r2SCAN+rVV10 run on tetragonal barium titanate (100)/indium phosphide (100) stack, lattice match 2 finished: work of interfacial separation = 1.26 J m⁻², shortest film–substrate distance = 2.10 Å, interface dipole = 0.196 eV
r2SCAN+rVV10 run on copper germanium telluride (121)/pentatungsten trisilicide (101) stack finished: work of interfacial separation = 2.75 J m⁻², shortest film–substrate distance = 2.65 Å, ΔΦ (Cu2GeTe3 relative to W5Si3) = 0.0262 eV
r2SCAN+rVV10 run on niobium (100)/terbium nitride (100) stack (remark: this method failed a lab check: work of separation) finished: work of interfacial separation = 2.13 J m⁻²
r2SCAN+rVV10 run on Rh(001) on Sc2Si2O7(111) (thortveitite structure) (remark: this method failed a lab check: a work of adhesion's change between two substrates) finished: work of separation (WoS) = 1.24 J m⁻², work of adhesion (lesser of the work of separation and twice the metal surface energy) = 1.24 J m⁻², Young–Dupré contact angle = 127 deg